Calculated properties

Q: What does DD-PBE0 on HSE06 geometries give for Ta substituting for Ga in gallium arsenide (charge 0, spin 1, about Td symmetry, nucleus: Ta with 4 As at 2.52 Å, part of the defect and with the most spin) (remark: transition-metal guests' couplings missed their lab check; the orbital term is left out, and may be large; the isotropic part lacks core polarization)?
A: The A_dip(¹⁸¹Ta) (A∥ = A_iso + 2A_dip) is 0.00 MHz.

Task: estimate the DFT-HSE06 result for the complex formed by Y substituting for Zr and Ta substituting for Hf in HZO in Pc, no. 7 (polar orthorhombic phase, Hf and Zr in alternate (001) planes, charge -1, spin 1/2, about C1 symmetry, nucleus: Ta with 7 O at 1.95 to 2.29 Å, part of the defect and with the most spin) (remark: transition-metal guests' couplings missed their lab check; the orbital term is left out, and may be large; the isotropic part lacks core polarization; in a test radical the isotropic part was over 25% off the all-electron value).
Answer: A_dip(¹⁸¹Ta) (A∥ = A_iso + 2A_dip) -73.2 MHz

Task: estimate the DD-PBE0 on HSE06 geometries result for the complex formed by the H interstitial and Ta substituting for Hf in monoclinic hafnium oxide (charge +1, spin 1/2, about C1 symmetry, nucleus: Ta with 7 O at 2.06 to 2.19 Å and 1 H at 2.35 Å, part of the defect and with the most spin) (remark: transition-metal guests' couplings missed their lab check; this charge is never the stable one; the orbital term is left out, and may be large; the isotropic part lacks core polarization).
Answer: A_dip(¹⁸¹Ta) (A∥ = A_iso + 2A_dip) -69.5 MHz